* Sb on Si's site near the interface of nitrided SiO2 on the polar faces of 4H-SiC, 3.1 Å inside 4H-SiC at interface 1 with nitrided SiO2 (Si face, (0001)): r2SCAN meta-GGA (remark: one site in one model; the same calculation in HSE06 missed its lab check) E(+1/0) − E_V in terms of the 4H-SiC valence band edge 2.43 eV
* C interstitial near the Al2O3/4H-SiC(0001) interface, 1.0 Å into the amorphous Al2O3 from interface 1, the Si face, (0001), of 4H-SiC against Al2O3, bonded to 1 O + 1 Si at charge +2, bonded to 1 Al + 1 H + 1 O + 1 Si at charge -2: TASK (remark: one site in one model; includes a wider rearrangement of the stack; the defect moves or rebonds away from this site; not converged with the cell's size; the same calculation in HSE06 missed its lab check) E(-1/-2) − E_V in terms of the 4H-SiC valence band edge 2.43 eV